Formula  Space group  Theory  Result
Zr3Pt4Sb4  I-42m, No. 121  DFT (r2SCAN)  elastic constant (C11) 183 GPa; elastic constant (C12) 95.4 GPa; elastic constant (C13) 93.5 GPa; elastic constant (C33) 180 GPa; elastic constant (C44) 57.9 GPa; elastic constant (C66) 65.0 GPa
Y3Rh2Ir7  R-3m, No. 166  DFT (r2SCAN)  elastic constant (C11) 353 GPa; elastic constant (C12) 178 GPa; elastic constant (C13) 137 GPa; elastic constant (C33) 381 GPa; elastic constant (C44) 49.9 GPa; elastic constant (C14) 18.9 GPa
PdAg2Al6  Immm, No. 71  DFT (r2SCAN)  elastic constant (C11) 155 GPa; elastic constant (C12) 83.5 GPa; elastic constant (C13) 65.1 GPa; elastic constant (C22) 131 GPa; elastic constant (C23) 85.5 GPa; elastic constant (C33) 152 GPa
Li2Sb  P-62c, No. 190  DFT (r2SCAN)  elastic constant (C11) 81.7 GPa; elastic constant (C12) 15.6 GPa; elastic constant (C13) 4.8 GPa; elastic constant (C33) 77.3 GPa; elastic constant (C44) 15.0 GPa
Sr3LaTi2O8  P1, No. 1  r2SCAN+U  elastic constant (C24) 7.4 GPa; elastic constant (C25) -1.3 GPa; elastic constant (C26) 2.0 GPa; elastic constant (C34) -4.3 GPa; elastic constant (C35) 9.8 GPa; elastic constant (C36) -8.6 GPa
Fe2O(SO4)2  C2/m, No. 12  r2SCAN+U  elastic constant (C11) 119 GPa; elastic constant (C12) 51.8 GPa; elastic constant (C13) 21.1 GPa; elastic constant (C22) 258 GPa; elastic constant (C23) 60.8 GPa; elastic constant (C33) 49.1 GPa
C10H10F2O4S2  P-1, No. 2  r2SCAN+rVV10  elastic constant (C24) -0.6 GPa; elastic constant (C25) -0.2 GPa; elastic constant (C26) 0.1 GPa; elastic constant (C34) -0.8 GPa; elastic constant (C35) 0.1 GPa; elastic constant (C36) -0.5 GPa
WP5O15  P21/m  r2SCAN+U+rVV10  elastic constant (C46) -2.9 GPa
LaCuZn2Ga  Imm2, No. 44  DFT (r2SCAN)  elastic constant (C44) 48.1 GPa; elastic constant (C55) 50.7 GPa; elastic constant (C66) 20.7 GPa
C12H14CaN8  P21/c, No. 14  r2SCAN+rVV10  elastic constant (C46) 0.8 GPa
C14H16AuS6  P-1, No. 2  r2SCAN+rVV10  elastic constant (C44) 2.6 GPa; elastic constant (C55) 21.7 GPa; elastic constant (C66) 9.0 GPa; elastic constant (C14) -0.4 GPa; elastic constant (C15) -14.8 GPa; elastic constant (C16) 2.5 GPa
Fe4Rh  I4/m, No. 87  DFT (r2SCAN)  elastic constant (C16) 18.3 GPa
chalcopyrite-type LiPN2  -  DFT (r2SCAN)  elastic constant (C11) 280 GPa; elastic constant (C12) 21.8 GPa; elastic constant (C13) 123 GPa; elastic constant (C33) 222 GPa; elastic constant (C44) 166 GPa; elastic constant (C66) 102 GPa
Ba2Sr5  C2/m  DFT (r2SCAN)  elastic constant (C11) 16.6 GPa; elastic constant (C12) 9.4 GPa; elastic constant (C13) 5.6 GPa; elastic constant (C22) 12.8 GPa; elastic constant (C23) 9.0 GPa; elastic constant (C33) 16.3 GPa
WMoRh2  Pmm2, No. 25  DFT (r2SCAN)  elastic constant (C44) 118 GPa; elastic constant (C55) 120 GPa; elastic constant (C66) 142 GPa
Ca2Pt4Ga3Sn  P-4m2, No. 115  DFT (r2SCAN)  elastic constant (C11) 133 GPa; elastic constant (C12) 92.8 GPa; elastic constant (C13) 110 GPa; elastic constant (C33) 171 GPa; elastic constant (C44) 40.6 GPa; elastic constant (C66) 35.8 GPa